r2SCAN+SOC gives holes in MgZn2O3 [Cc] a 900 K Seebeck coefficient when doped to 1e+18 carriers per cubic centimeter of 845 μV K⁻¹, a 900 K Seebeck coefficient when doped to 1e+19 carriers per cubic centimeter of 647 μV K⁻¹, a 900 K Seebeck coefficient when doped to 1e+20 carriers per cubic centimeter of 449 μV K⁻¹ and a 900 K Seebeck coefficient when doped to 1e+21 carriers per cubic centimeter of 253 μV K⁻¹. r2SCAN+SOC gives positive charge carriers (holes) in O5 Pb2 W1 [C2/m, #12] a 900 K Seebeck coefficient when doped to 1e+18 carriers per cubic centimeter of 729 μV K⁻¹, a 900 K Seebeck coefficient when doped to 1e+19 carriers per cubic centimeter of 531 μV K⁻¹, a 900 K Seebeck coefficient when doped to 1e+20 carriers per cubic centimeter of 332 μV K⁻¹ and a 900 K Seebeck coefficient when doped to 1e+21 carriers per cubic centimeter of 134 μV K⁻¹. r2SCAN+SOC predicts that positive charge carriers (holes) in lead bromide hydroxide [Pnma, #62] has a 900 K Seebeck coefficient when doped to 1e+18 carriers per cubic centimeter of 770 μV K⁻¹, a 900 K Seebeck coefficient when doped to 1e+19 carriers per cubic centimeter of 572 μV K⁻¹, a 900 K Seebeck coefficient when doped to 1e+20 carriers per cubic centimeter of 375 μV K⁻¹ and a 900 K Seebeck coefficient when doped to 1e+21 carriers per cubic centimeter of 183 μV K⁻¹. r2SCAN+SOC gives conduction electrons in disilver sulfide [Cmcm, #63] a 900 K Seebeck coefficient when doped to 1e+18 carriers per cubic centimeter of -559 μV K⁻¹, a 900 K Seebeck coefficient when doped to 1e+19 carriers per cubic centimeter of -364 μV K⁻¹, a 900 K Seebeck coefficient when doped to 1e+20 carriers per cubic centimeter of -194 μV K⁻¹ and a 900 K Seebeck coefficient when doped to 1e+21 carriers per cubic centimeter of -105 μV K⁻¹. HSE06+SOC gives positive charge carriers (holes) in C4H14CdCl4N2 [P21/c, #14] a 900 K Seebeck coefficient when doped to 1e+18 carriers per cubic centimeter of 777 μV K⁻¹, a 900 K Seebeck coefficient when doped to 1e+19 carriers per cubic centimeter of 579 μV K⁻¹, a 900 K Seebeck coefficient when doped to 1e+20 carriers per cubic centimeter of 380 μV K⁻¹ and a 900 K Seebeck coefficient when doped to 1e+21 carriers per cubic centimeter of 176 μV K⁻¹. r2SCAN+SOC gives positive charge carriers (holes) in Ag1 Ga1 Se3 Zn1 [Cm, #8] (remark: The undoped crystal's own electrons and holes change the coefficient by 10 μV/K or more up to 10¹⁸ per cm³ at 600 K and up to 10¹⁹ at 900 K, and the second set's often at heavier doping and lower temperature too. Those values, of which some even have their sign reversed, hang on the gap, and on giving electrons and holes the same relaxation time. r2SCAN usually makes a gap too narrow. HSE06 gives these bands a gap of 1.14 eV) a 900 K Seebeck coefficient when doped to 1e+18 carriers per cubic centimeter of -82 μV K⁻¹, a 900 K Seebeck coefficient when doped to 1e+19 carriers per cubic centimeter of 420 μV K⁻¹, a 900 K Seebeck coefficient when doped to 1e+20 carriers per cubic centimeter of 281 μV K⁻¹ and a 900 K Seebeck coefficient when doped to 1e+21 carriers per cubic centimeter of 95 μV K⁻¹. HSE06+SOC gives holes in Bi4Ti3O12 [I4/mmm] a 900 K Seebeck coefficient when doped to 1e+18 carriers per cubic centimeter of 629 μV K⁻¹, a 900 K Seebeck coefficient when doped to 1e+19 carriers per cubic centimeter of 431 μV K⁻¹, a 900 K Seebeck coefficient when doped to 1e+20 carriers per cubic centimeter of 234 μV K⁻¹ and a 900 K Seebeck coefficient when doped to 1e+21 carriers per cubic centimeter of 89 μV K⁻¹. r2SCAN+SOC gives conduction electrons in Al2 Se5 [C2/m, #12] a 900 K Seebeck coefficient when doped to 1e+18 carriers per cubic centimeter of -631 μV K⁻¹, a 900 K Seebeck coefficient when doped to 1e+19 carriers per cubic centimeter of -433 μV K⁻¹, a 900 K Seebeck coefficient when doped to 1e+20 carriers per cubic centimeter of -239 μV K⁻¹ and a 900 K Seebeck coefficient when doped to 1e+21 carriers per cubic centimeter of -58 μV K⁻¹. r2SCAN+SOC gives positive charge carriers (holes) in Mg1 O6 Y2 Zr1 [P21/c, #14] a 900 K Seebeck coefficient when doped to 1e+18 carriers per cubic centimeter of 837 μV K⁻¹, a 900 K Seebeck coefficient when doped to 1e+19 carriers per cubic centimeter of 638 μV K⁻¹, a 900 K Seebeck coefficient when doped to 1e+20 carriers per cubic centimeter of 441 μV K⁻¹ and a 900 K Seebeck coefficient when doped to 1e+21 carriers per cubic centimeter of 247 μV K⁻¹. r2SCAN+SOC gives conduction electrons in Ba3 Cl2 O5 Tb2 [I4/mmm, #139] a 900 K Seebeck coefficient when doped to 1e+18 carriers per cubic centimeter of -591 μV K⁻¹, a 900 K Seebeck coefficient when doped to 1e+19 carriers per cubic centimeter of -394 μV K⁻¹, a 900 K Seebeck coefficient when doped to 1e+20 carriers per cubic centimeter of -203 μV K⁻¹ and a 900 K Seebeck coefficient when doped to 1e+21 carriers per cubic centimeter of -68 μV K⁻¹. r2SCAN+SOC gives electrons in C6H10CdCl4N2 [P21/c] a 900 K Seebeck coefficient when doped to 1e+18 carriers per cubic centimeter of -656 μV K⁻¹, a 900 K Seebeck coefficient when doped to 1e+19 carriers per cubic centimeter of -458 μV K⁻¹, a 900 K Seebeck coefficient when doped to 1e+20 carriers per cubic centimeter of -262 μV K⁻¹ and a 900 K Seebeck coefficient when doped to 1e+21 carriers per cubic centimeter of -85 μV K⁻¹. r2SCAN+SOC predicts that conduction electrons in Al1 Cs1 H8 N4 [P4/n, #85] has a 900 K Seebeck coefficient when doped to 1e+18 carriers per cubic centimeter of -523 μV K⁻¹, a 900 K Seebeck coefficient when doped to 1e+19 carriers per cubic centimeter of -326 μV K⁻¹ and a 900 K Seebeck coefficient when doped to 1e+20 carriers per cubic centimeter of -146 μV K⁻¹. HSE06+SOC predicts that holes in Na2Mg(SeO4)2·2H2O [P-1] (remark: The holes are so heavy that they may hop rather than move in bands, which the calculation assumes) has a 900 K Seebeck coefficient when doped to 1e+18 carriers per cubic centimeter of 876 μV K⁻¹, a 900 K Seebeck coefficient when doped to 1e+19 carriers per cubic centimeter of 678 μV K⁻¹, a 900 K Seebeck coefficient when doped to 1e+20 carriers per cubic centimeter of 480 μV K⁻¹ and a 900 K Seebeck coefficient when doped to 1e+21 carriers per cubic centimeter of 283 μV K⁻¹. HSE06+SOC gives conduction electrons in C6H4AgN5 [P-1, #2] (remark: The electrons are so heavy that they may hop rather than move in bands, which the calculation assumes) a 900 K Seebeck coefficient when doped to 1e+18 carriers per cubic centimeter of -768 μV K⁻¹, a 900 K Seebeck coefficient when doped to 1e+19 carriers per cubic centimeter of -570 μV K⁻¹, a 900 K Seebeck coefficient when doped to 1e+20 carriers per cubic centimeter of -371 μV K⁻¹ and a 900 K Seebeck coefficient when doped to 1e+21 carriers per cubic centimeter of -168 μV K⁻¹. r2SCAN+SOC predicts that positive charge carriers (holes) in Ge1 Hg2 Se4 [I-4, #82] (remark: The undoped crystal's own electrons and holes change the coefficient by 10 μV/K or more up to 10¹⁹ per cm³ at 900 K, and the second set's often at heavier doping and lower temperature too. Those values hang on the gap, and on giving electrons and holes the same relaxation time. r2SCAN usually makes a gap too narrow. HSE06 gives these bands a gap of 1.14 eV) has a 900 K Seebeck coefficient when doped to 1e+18 carriers per cubic centimeter of 183 μV K⁻¹, a 900 K Seebeck coefficient when doped to 1e+19 carriers per cubic centimeter of 500 μV K⁻¹, a 900 K Seebeck coefficient when doped to 1e+20 carriers per cubic centimeter of 320 μV K⁻¹ and a 900 K Seebeck coefficient when doped to 1e+21 carriers per cubic centimeter of 162 μV K⁻¹. r2SCAN+SOC gives positive charge carriers (holes) in barium neodymium niobate [Fm-3m, #225] a 900 K Seebeck coefficient when doped to 1e+18 carriers per cubic centimeter of 892 μV K⁻¹, a 900 K Seebeck coefficient when doped to 1e+19 carriers per cubic centimeter of 694 μV K⁻¹, a 900 K Seebeck coefficient when doped to 1e+20 carriers per cubic centimeter of 496 μV K⁻¹ and a 900 K Seebeck coefficient when doped to 1e+21 carriers per cubic centimeter of 299 μV K⁻¹. HSE06+SOC gives positive charge carriers (holes) in Re4 Si7 [Cm, #8] a 900 K Seebeck coefficient when doped to 1e+18 carriers per cubic centimeter of 19 μV K⁻¹, a 900 K Seebeck coefficient when doped to 1e+19 carriers per cubic centimeter of 97 μV K⁻¹, a 900 K Seebeck coefficient when doped to 1e+20 carriers per cubic centimeter of 178 μV K⁻¹ and a 900 K Seebeck coefficient when doped to 1e+21 carriers per cubic centimeter of 53 μV K⁻¹. r2SCAN+SOC gives positive charge carriers (holes) in As4 Cd2 Ge1 Sn1 [I-4, #82] (remark: The undoped crystal's own electrons and holes change the coefficient by 10 μV/K or more up to 10¹⁸ per cm³ at 300 K, up to 10¹⁹ at 600 K and up to 10²⁰ at 900 K, and the second set's often at heavier doping and lower temperature too. Those values, of which some even have their sign reversed, hang on the gap, and on giving electrons and holes the same relaxation time. r2SCAN usually makes a gap too narrow. HSE06 gives these bands a gap of 0.39 eV) a 900 K Seebeck coefficient when doped to 1e+18 carriers per cubic centimeter of -51 μV K⁻¹, a 900 K Seebeck coefficient when doped to 1e+19 carriers per cubic centimeter of 96 μV K⁻¹, a 900 K Seebeck coefficient when doped to 1e+20 carriers per cubic centimeter of 233 μV K⁻¹ and a 900 K Seebeck coefficient when doped to 1e+21 carriers per cubic centimeter of 108 μV K⁻¹. HSE06+SOC predicts that holes in arsenopyrite-type RuSbTe [P21/c] has a 900 K Seebeck coefficient when doped to 1e+18 carriers per cubic centimeter of 552 μV K⁻¹, a 900 K Seebeck coefficient when doped to 1e+19 carriers per cubic centimeter of 498 μV K⁻¹, a 900 K Seebeck coefficient when doped to 1e+20 carriers per cubic centimeter of 309 μV K⁻¹ and a 900 K Seebeck coefficient when doped to 1e+21 carriers per cubic centimeter of 149 μV K⁻¹. r2SCAN+SOC gives conduction electrons in indium(II) sulfide [I4/mmm, #139] (remark: The undoped crystal's own electrons and holes change the coefficient by 10 μV/K or more up to 10¹⁹ per cm³ at 600 K and up to 10²⁰ at 900 K, and the second set's often at heavier doping and lower temperature too. Those values hang on the gap, and on giving electrons and holes the same relaxation time. r2SCAN usually makes a gap too narrow. HSE06 gives these bands a gap of 0.63 eV) a 900 K Seebeck coefficient when doped to 1e+18 carriers per cubic centimeter of -22 μV K⁻¹, a 900 K Seebeck coefficient when doped to 1e+19 carriers per cubic centimeter of -109 μV K⁻¹, a 900 K Seebeck coefficient when doped to 1e+20 carriers per cubic centimeter of -213 μV K⁻¹ and a 900 K Seebeck coefficient when doped to 1e+21 carriers per cubic centimeter of -76 μV K⁻¹. r2SCAN+SOC gives conduction electrons in La3 O12 Sc4 Y1 [Pm, #6] a 900 K Seebeck coefficient when doped to 1e+18 carriers per cubic centimeter of -732 μV K⁻¹, a 900 K Seebeck coefficient when doped to 1e+19 carriers per cubic centimeter of -534 μV K⁻¹, a 900 K Seebeck coefficient when doped to 1e+20 carriers per cubic centimeter of -338 μV K⁻¹ and a 900 K Seebeck coefficient when doped to 1e+21 carriers per cubic centimeter of -155 μV K⁻¹. HSE06+SOC gives positive charge carriers (holes) in Ba1 Ge3 Mg4 [P4/mmm, #123] a 900 K Seebeck coefficient when doped to 1e+18 carriers per cubic centimeter of 31 μV K⁻¹, a 900 K Seebeck coefficient when doped to 1e+19 carriers per cubic centimeter of 35 μV K⁻¹, a 900 K Seebeck coefficient when doped to 1e+20 carriers per cubic centimeter of 63 μV K⁻¹ and a 900 K Seebeck coefficient when doped to 1e+21 carriers per cubic centimeter of 105 μV K⁻¹. r2SCAN+SOC gives holes in BiGa2O2(AsO4) [C2/c] a 900 K Seebeck coefficient when doped to 1e+18 carriers per cubic centimeter of 808 μV K⁻¹, a 900 K Seebeck coefficient when doped to 1e+19 carriers per cubic centimeter of 609 μV K⁻¹, a 900 K Seebeck coefficient when doped to 1e+20 carriers per cubic centimeter of 411 μV K⁻¹ and a 900 K Seebeck coefficient when doped to 1e+21 carriers per cubic centimeter of 213 μV K⁻¹. r2SCAN+SOC gives conduction electrons in trisodium arsenide [P63/mmc, #194] (remark: The undoped crystal's own electrons and holes change the coefficient by 10 μV/K or more up to 10¹⁸ per cm³ at 900 K, and the second set's often at heavier doping and lower temperature too. Those values hang on the gap, and on giving electrons and holes the same relaxation time. r2SCAN usually makes a gap too narrow. HSE06 gives these bands a gap of 0.66 eV) a 900 K Seebeck coefficient when doped to 1e+18 carriers per cubic centimeter of -292 μV K⁻¹, a 900 K Seebeck coefficient when doped to 1e+19 carriers per cubic centimeter of -180 μV K⁻¹ and a 900 K Seebeck coefficient when doped to 1e+20 carriers per cubic centimeter of -67 μV K⁻¹.